DFT results

Ti6Fe5Al (space group Immm) was studied in r2SCAN, where its near-Fermi-level density of states (DOS, window half-width ≈ 0.4 eV) equals 0.748 states/eV per atom.
Within PBEsol, In2AlSb3 (space group Cmmm) (remark: doubtful: the cells may differ in a second way, such as a distortion that only some of them made, so their differences needn't come from the stated change) is found to have a near-Fermi-level density of states (DOS, window half-width ≈ 0.4 eV) of 0.547 states/eV per atom.